## MoTi2C2N (No. 166)
r²SCAN results
superconducting gap variation across the Fermi surface (r2SCAN, SOC-corrected where applicable): 127 %
clean-limit λL (r2SCAN, SOC-corrected where applicable): 95 nm
coherence length ξ of the defect-free superconductor from r2SCAN, with any correction for spin-orbit interaction: 193 nm
λ⟨ω²⟩ (r2SCAN, with any SOC correction): 757 meV²
ω_log (r2SCAN, with any SOC correction): 31.2 meV

## AlTiNbO6 (Pc)
a learned potential, harmonic, on a structure that the potential relaxed and DFT didn't results
wavenumber of the lowest-lying q = 0 optical phonon computed with an ML potential (negative for an unstable mode): 84 1/cm
maximum phonon frequency at Γ from a machine-learned interatomic potential (no NAC): 868 1/cm
phonon ω_min over cell-doubling q (ML potential, < 0 if imaginary): 77 1/cm
imaginary soft-mode frequency from an ML potential (most negative value, 0 if none): 0 1/cm
phonon ω_max (MLIP): 923 1/cm
mean phonon frequency ⟨ω⟩ (MLIP): 422 1/cm